Relaxed structures from a DFT study of one impact of a neutral 25 eV Br atom on bare monoclinic HfO2(-111); incident along the normal, on a line that passes 0.80 Å from O 1.2 Å below the top and 1.59 Å from Hf 1.2 Å below the top

They can include metastable forms, forms that only their symmetry keeps from distorting, and reference structures, such as a clean host or a free molecule. Many lattices were held, and may come from another functional. Learned potentials proposed many of the starting structures, and made any amorphous part.

A slab after an impact (1 Br, 48 Hf and 96 O atoms, net moment 1 μB), relaxed in r2SCAN with the first 27 atoms held:
145
Lattice="11.8704 0 0 -4.9449 11.0328 0 0 0 26" pbc="T T F"
O 7.925 3.174 2
O 2.319 6.852 2
O -3.286 10.529 2
O 10.59 0.416 2.448
O 4.985 4.093 2.448
O -0.62 7.771 2.448
O 4.385 0.5 2.553
O -1.22 4.177 2.553
O 5.045 7.855 2.553
O 8.164 0.628 2.949
Hf 9.442 2.306 2.904
O 2.559 4.306 2.949
Hf 3.837 5.984 2.904
O -3.046 7.983 2.949
Hf -1.768 9.662 2.904
O 1.771 1.988 3.136
O 8.036 5.665 3.136
O 2.431 9.343 3.136
Hf 3.791 2.556 3.16
Hf -1.815 6.234 3.16
Hf 4.451 9.911 3.16
Hf 6.25 0.095 3.445
Hf 0.579 0.316 3.425
Hf 0.645 3.773 3.445
Hf 6.844 3.994 3.425
Hf 6.911 7.45 3.445
Hf 1.239 7.671 3.425
O 5.83 2.098 3.946
O 0.225 5.776 3.947
O 6.49 9.453 3.947
O -0.574 2.203 4.155
O 5.691 5.881 4.154
O 0.085 9.559 4.154
O 8.519 3.059 4.5
O 2.913 6.736 4.498
O -2.691 10.415 4.499
O 3.73 2.905 5.127
O -1.876 6.583 5.129
O 4.391 10.261 5.128
O 6.642 0.161 5.505
O 1.037 3.84 5.505
O 7.304 7.515 5.507
O 0.236 0.27 5.743
O 6.503 3.949 5.74
O 0.897 7.626 5.739
Hf 5.483 2.024 6.058
Hf -0.123 5.703 6.061
Hf 6.142 9.38 6.06
O 4.215 0.413 6.22
O -1.39 4.091 6.218
O 4.877 7.768 6.215
Hf -0.276 2.25 6.286
Hf 5.992 5.925 6.284
Hf 0.383 9.602 6.282
Hf 8.533 3.495 6.494
Hf 2.929 7.172 6.49
Hf -2.678 10.85 6.493
O 9.66 1.673 6.599
O 4.056 5.351 6.593
O -1.552 9.028 6.594
Hf 8.391 0.095 6.765
Hf 2.785 3.774 6.765
Hf -2.819 7.449 6.769
O 1.787 1.824 7.071
O 8.057 5.499 7.075
O 2.45 9.178 7.069
O 7.232 1.923 7.284
O 1.629 5.603 7.283
O -3.979 9.278 7.285
O 4.466 2.842 7.627
O -1.138 6.521 7.635
O 5.122 10.191 7.632
O -0.236 2.686 8.325
O 6.042 6.362 8.318
O 0.429 10.027 8.321
O 8.869 3.587 8.689
O 3.267 7.268 8.682
O -2.342 10.943 8.683
O 8.055 0.022 8.902
O 2.448 3.697 8.901
O -3.16 7.372 8.904
Hf 1.44 1.745 9.192
Hf 7.723 5.419 9.203
Hf 2.11 9.094 9.189
O 0.174 0.169 9.345
O 6.447 3.841 9.35
O 0.842 7.519 9.353
Hf 7.57 2.022 9.476
Hf 1.97 5.702 9.477
Hf -3.639 9.378 9.476
O 5.623 1.425 9.746
Hf 4.512 3.272 9.659
Hf -1.098 6.941 9.673
Hf 5.171 10.635 9.669
O 0.031 5.105 9.753
O 6.29 8.783 9.763
Hf -1.249 3.505 9.902
Hf 5.022 7.166 9.88
Hf -0.587 10.845 9.882
O 9.602 1.582 10.228
O 4.008 5.248 10.207
O -1.601 8.921 10.211
O 3.197 1.676 10.429
O -2.393 5.357 10.442
O 3.864 9.035 10.435
O 0.501 2.605 10.829
O 6.742 6.259 10.817
O 1.168 9.958 10.822
O -3.607 9.884 11.45
O 7.561 2.446 11.474
O 2.014 6.157 11.467
O 4.806 3.307 11.785
O -0.754 6.986 11.803
O 5.48 10.684 11.79
O 10.285 3.447 12.021
O 4.683 7.104 11.999
O -0.925 10.773 11.993
Hf 9.267 1.542 12.539
Hf 3.573 1.74 12.48
Hf 3.681 5.202 12.529
Hf -1.945 8.886 12.509
Hf 4.256 9.115 12.486
Hf -1.942 5.453 12.553
O -3.173 7.239 12.592
Hf 0.455 2.965 12.793
O 2.476 3.537 12.8
O 7.928 4.852 12.843
Hf 6.694 6.676 12.777
Hf 1.108 10.304 12.783
O 3.127 10.9 12.801
O 1.684 1.213 13.029
O 2.353 8.578 13.012
Hf 6.599 3.149 13.073
Hf 1.089 6.892 13.073
Hf -4.55 10.577 13.061
O 5.435 1.346 13.412
O -0.057 5.015 13.38
O 6.111 8.709 13.401
O 11.121 1.429 13.523
O 5.546 5.086 13.507
O -0.082 8.776 13.511
O -3.041 9.667 13.949
O 8.158 2.342 13.964
O 2.618 6.024 13.965
Br 8.814 5.453 15.123
